1. a-Si0.71Sr0.19La0.1O1.76: r2SCAN+rVV10 (remark: a learned potential made the glass) density 3.281 g/cm³, Young's modulus 63.3 GPa, mean coordination of the cations 4.84, mean bond length 2.014 Å, formation energy -3.14 eV/atom
2. a-Ge0.39Se0.38Te0.23: r2SCAN+rVV10 (remark: a learned potential made the glass) density 4.803 g/cm³, Young's modulus 22.3 GPa, mean coordination 2.76, mean bond length 2.496 Å, formation energy -0.0914 eV/atom